First-principles data

Within r2SCAN+rVV10//rev-vdW-DF2, the CH3C(CH3)OH adsorbate on Mo(110) (remark: the same calculation in rev-vdW-DF2 missed its lab check) is found to have a formation energy relative to CH4(g), H2O(g) and H2(g) of 1.73 eV.
N on O's site in amorphous In-Ga oxide (In:Ga = 3:1) (at an O site originally bonded to In at 2.15 Å, In at 2.16 Å, In at 2.17 Å, In at 2.21 Å, Fermi level at the conduction band minimum, against ½N2 and ½O2) was studied in hybrid DFT (HSE06) (remark: a learned potential made the glass; not checked against measurements, and a related check on crystals missed; a single hole may be bound too weakly; one site in one model), where its E_form, charge state 0 equals 5.06 eV.
F interstitial in amorphous In-Ga-O (In:Ga = 1:5) (fluoride site at q = -1, F–Ga bond lengths 1.93 and 1.99 Å, Fermi level at the CBM, referenced to ½F2) was studied in DD-PBE0 (remark: a learned potential made the glass; not checked against measurements; one site in one model), where its E_form, charge state -1 equals -4.08 eV.
Within r2SCAN+rVV10//rev-vdW-DF2, CHCHCHCH on Si-terminated h-MoSi2(10-11) (remark: the same calculation in rev-vdW-DF2 missed its lab check) is found to have a ΔE_form (ref. CH4(g) and H2(g)) of 4.15 eV.
V_O near the a-SiO2/a-InGaZnO4 interface, model 2 (0.4 Å from interface 1 in a-SiO2, coordinated by 2 In and 1 Si, EF at the a-InGaZnO4 VBM, chemical potential referenced to O2 molecules) was studied in hybrid DFT (HSE06) (remark: one site in one model; includes a wider rearrangement of the stack; not checked against measurements), where its E_form(q = +2) equals 0.60 eV, its E_form(q = +1) equals 2.31 eV and its E_form(q = 0) equals 3.70 eV.
adsorbed SiBrI on the silicon-terminated (210) surface of HfSi (indexed with b < c < a) was studied in RPBE//rev-vdW-DF2 (remark: the same calculation in rev-vdW-DF2 missed its lab check), where its formation energy with HBr(g), SiH4(g), HI(g) and H2(g) as reference species equals -2.04 eV.
the CCHC adsorbate on Ru(10-11) was studied in rev-vdW-DF2 (remark: this method missed its lab check), where its ΔE_form (ref. CH4(g) and H2(g)) equals 2.81 eV.
F occupying the oxygen site in amorphous 3:1:2 In-Ga-Zn oxide (O position, pre-defect bond distances (Å): 1.85 (Ga), 2.02 (Zn), 2.05 (Zn), 2.11 (In), EC − EF = 0, ref. ½F2 and ½O2) was studied in HSE06 (relaxed in HSE06) (remark: a learned potential made the glass; not checked against measurements; one site in one model; the ion has left its site, so it's more like an interstitial near a neutral vacancy; includes a lasting rearrangement of the glass), where its E_form, charge state -1 equals 0.68 eV.
Within r2SCAN+rVV10//rev-vdW-DF2, surface-bound CH3NC(CH2)N on aluminum-terminated RuAl(100) (remark: the same calculation in rev-vdW-DF2 missed its lab check) is found to have a formation energy relative to CH4(g), NH3(g) and H2(g) of 2.50 eV.
Within DD-PBE0, N occupying the oxygen site in amorphous 1:1:2 In-Ga-Zn oxide (O site with bonds to Ga (1.84, 1.88 Å) and Zn (1.97 Å) before defect formation, εF at the CBM, μ = ½E(N2) and ½E(O2)) (remark: a learned potential made the glass; not checked against measurements, and a related check on crystals missed; one site in one model; includes a lasting rearrangement of the glass) is found to have an E_form, charge state +1 of 5.17 eV.
incorporated water (one molecule, as H2O or two hydroxyls) in low-density InGaZnO4 glass (ρ = 4.75 g·cm⁻³) (at a site beside a void where it rests at charge 0 as two hydroxyls, with O bonded to Ga at 1.84 Å, In at 2.45 Å, and O bonded to Zn at 1.92 Å, In at 2.25 Å, Fermi level at the conduction band minimum, against water vapour) was studied in HISS (remark: a learned potential made the glass; not checked against measurements, and a related check on crystals missed; without dispersion; one site in one model), where its E_form, charge state 0 equals -1.48 eV.
the CH3N(C)CH3 adsorbate on Cu(111) was studied in rev-vdW-DF2 (remark: this method missed its lab check), where its formation energy relative to CH4(g), NH3(g) and H2(g) equals 3.64 eV.
Within rev-vdW-DF2, Mo(N(CH3)2)4(NH) adsorbed on Mo/N-terminated β-Mo2N(001) (remark: this method missed its lab check) is found to have a formation energy referenced to solid Mo and gas-phase CH4, NH3 and H2 of 3.98 eV.
Within DD-PBE0, F interstitial in amorphous In-Zn-O (In:Zn = 1:5) (at a site where it rests at charge -1 as a fluoride ion, with F bonded to Zn at 2.03 Å, Zn at 2.13 Å, Zn at 2.46 Å, Zn at 2.47 Å, In at 2.63 Å, Fermi level at the conduction band minimum, against ½F2) (remark: a learned potential made the glass; not checked against measurements; one site in one model; includes a lasting rearrangement of the glass) is found to have an E_form, charge state -1 of -2.92 eV.
SiH2 adsorbed on Co/Si-terminated CoSi2(110) was studied in r2SCAN+rVV10//rev-vdW-DF2 (remark: the same calculation in rev-vdW-DF2 missed its lab check), where its ΔE_form (ref. SiH4(g) and H2(g)) equals -0.96 eV.
Within hybrid DFT (HSE06), interstitial O in a non-crystalline In-Ga-Zn mixed oxide (In:Ga:Zn = 3:2:1 by moles of metal) (at a site where it rests at charge 0 as a peroxide ion, with O bonded to In at 2.13 Å, In at 2.27 Å, and O bonded to In at 2.23 Å, In at 2.25 Å, In at 2.34 Å, Fermi level at the conduction band minimum, against ½O2) (remark: a learned potential made the glass; not checked against measurements, and a related check on crystals missed; a single hole may be bound too weakly; one site in one model) is found to have an E_form, charge state -1 of 0.48 eV.
the Al(CH3)F adsorbate on Rh(111) was studied in RPBE//rev-vdW-DF2 (remark: the same calculation in rev-vdW-DF2 missed its lab check; some starts fell apart, so it may be short-lived), where its formation energy referenced to solid Al and gas-phase CH4, HF and H2 equals -1.73 eV.
V_O near the a-HfO2/a-In2O3 interface (2.4 Å into a-In2O3 from interface 1, 4 In neighbors, EF = E_VBM(a-In2O3), O2 molecule reference) was studied in DFT (r2SCAN) (remark: one site in one model; not converged with the cell's size; a lower structure may be missing; not checked against measurements), where its E_form(q = +2) equals -0.39 eV.
Within DFT (r2SCAN), N on O's site in amorphous In-Ga-Zn oxide (In:Ga:Zn = 4:1:1) (at an O site originally bonded to Ga at 1.85 Å, Ga at 1.87 Å, In at 2.13 Å, Fermi level at the conduction band minimum, against ½N2 and ½O2) (remark: a learned potential made the glass; not checked against measurements, and a related check on crystals missed; a single hole may be bound too weakly; one site in one model) is found to have an E_form, charge state 0 of 4.49 eV.
an O vacancy that has trapped two H in amorphous In–Ga–Zn oxide of composition In:Ga:Zn = 2:1:1 (mean over sites, Fermi level at the conduction band minimum, against ½O2 and ½H2) was studied in HISS (remark: a learned potential made the glass; not checked against measurements), where its E_form, charge state +2 equals 3.65 eV and its E_form, charge state 0 equals 4.18 eV.
O interstitial in amorphous Ga-Zn-O (Ga:Zn = 1:5) (at a site where it rests at charge 0 as a peroxide ion, with O bonded to Zn at 2.01 Å, Zn at 2.05 Å, Zn at 2.08 Å, and O bonded to Zn at 2.00 Å, Zn at 2.14 Å, Fermi level at the conduction band minimum, against ½O2) was studied in DFT (r2SCAN) (remark: a learned potential made the glass; not checked against measurements, and a related check on crystals missed; one site in one model; includes a lasting rearrangement of the glass), where its E_form, charge state -2 equals -1.27 eV.
Within r2SCAN+rVV10//rev-vdW-DF2, BH on F/Ir(211) at an F precoverage of 14.6 atoms/nm² (A = 1.09 nm²) (remark: the same calculation in rev-vdW-DF2 missed its lab check on clean surfaces; the layer rearranges into a higher form than its reference, and a lower one may exist; the layer has a lower arrangement that the search missed) is found to have a ΔE_form (ref. BH3(g) and H2(g)) of -1.79 eV and a change in adsorbate binding energy from the clean surface (positive = weakened, negative = strengthened) of 0.98 eV.
Within rev-vdW-DF2, CH3CH(CH2)CH3 adsorbed on the Al/Rh-terminated RhAl(110) surface (remark: this method missed its lab check) is found to have a ΔE_form (ref. CH4(g) and H2(g)) of 2.28 eV.
amorphous Ga2O3 containing an O_i defect (site that forms a peroxide in charge state 0, with O–Ga bond lengths of 1.95 and 2.01 Å for one O and 2.02 and 2.13 Å for the other, EF at the CBM, referenced to ½O2) was studied in DD-PBE0 (remark: a learned potential made the glass; not checked against measurements, and a related check on crystals missed; a single hole may be bound too weakly; one site in one model), where its E_form, charge state -1 equals -0.21 eV.
Within DFT (r2SCAN), an O vacancy near the interface of Al2O3 on As-terminated In0.5Ga0.5As(001) (5.2 Å into the amorphous Al2O3 from interface 1, the upper As-terminated (001) face of In0.5Ga0.5As against Al2O3, at a site bonded to 3 Al, Fermi level at the VBM of In0.5Ga0.5As, against O2 molecules) (remark: one site in one model; not checked against measurements) is found to have an E_form(q = 0) of 6.73 eV.
Within rev-vdW-DF2, the Co(CH2CCH2)(CO)3 adsorbate on Co(0001) (remark: this method missed its lab check) is found to have a formation energy referenced to solid Co and gas-phase CH4, H2O and H2 of 6.64 eV.
SiOCH(CH2N(CH3)2)(CH3) adsorbed on Ni/Si-terminated NiSi(111) precovered with 7.8 O per nm² (A = 1.16 nm²) was studied in RPBE//rev-vdW-DF2 (remark: the same calculation in rev-vdW-DF2 missed its lab check on clean surfaces; the surface itself rearranges; the layer rearranges into a lower form than its reference; the search may have missed a lower arrangement of the layer), where its formation energy referenced to gas-phase CH4, NH3, H2O, SiH4 and H2 equals 5.08 eV and its change in adsorbate binding energy from the clean surface (positive = weakened, negative = strengthened) equals 0.48 eV.
H_i near the a-HfO2/a-In3GaZn2O8 interface (a-HfO2, 1.7 Å from interface 1, 1 O (q = +1) or 1 In + 1 Zn (q = -1) neighbors, EF at a-In3GaZn2O8 VBM, chemical potential from the H2 molecule) was studied in HISS (remark: one site in one model; not checked against measurements), where its E_form(q = +1) equals -3.75 eV.
Within rev-vdW-DF2, CH2CH(O)CH2NC adsorbed on Ni-terminated δ-Ni2Si(100) (axes b < a < c) (remark: this method missed its lab check) is found to have a formation energy with CH4(g), NH3(g), H2O(g) and H2(g) as reference species of 4.70 eV.
Within HISS, Zn replacing Al near the interface of an amorphous Al2O3 layer on amorphous InGaZn4O7 (0.9 Å into the amorphous Al2O3 from interface 1, at a site bonded to 4 O, Fermi level at the VBM of amorphous InGaZn4O7, against hcp Zn and fcc Al) (remark: one site in one model; a hybrid's energy for a metal is a doubtful reference; not checked against measurements) is found to have an E_form(q = 0) of 6.24 eV and an E_form(q = -1) of 7.36 eV.
Hf(HN(CH3)2)(N(CH3)2)3(NH) adsorbed on Hf/N-terminated HfN(100) was studied in r2SCAN+rVV10//rev-vdW-DF2 (remark: the same calculation in rev-vdW-DF2 missed its lab check; the program warned about an electronic state), where its formation energy referenced to solid Hf and gas-phase CH4, NH3 and H2 equals 0.86 eV.
Within r2SCAN+rVV10//rev-vdW-DF2, atomic Sc adsorbed on Al/Sc-terminated Al3Sc(111) precovered with 12.1 N per nm² (A = 1.16 nm²) (remark: the same calculation in rev-vdW-DF2 missed its lab check on clean surfaces; the surface itself rearranges; the layer rearranges into a higher form than its reference, and a lower one may exist; the layer has a lower arrangement that the search missed; may include a further rebuilding of the surface) is found to have a formation energy with respect to Sc(s) of -2.28 eV and a change in adsorbate binding energy from the clean surface (positive = weakened, negative = strengthened) of -2.68 eV.